Crystal, Symmetry, Theory, Result
RbCuCoCl5, P1, r2SCAN+U+rVV10, formation energy from the elements -1.2 eV/atom
CsNa(ClO4)2, R-3m, r2SCAN with spin–orbit coupling, hole-band spin splitting 0.00 meV; valence-band spin-splitting constant 0.00 eV Å; SOC-induced conduction-band spin splitting 0.00 meV; conduction-band spin-splitting constant α 0.00 eV Å
CaAl2Se4, P4/nbm, r2SCAN+rVV10, ⟨q_Bader⟩(Ca) 1.56 e; ⟨q_Bader⟩(Al) 2.23 e; ⟨q_Bader⟩(Se) -1.51 e
Fe3PtSb8, P2/m, r2SCAN, largest local spin moment inside an integration sphere 2.09 μ_B